DFT results

HSE06 predicts that AgAuF6 [No. 148] has a theoretical band gap of 1.38 eV.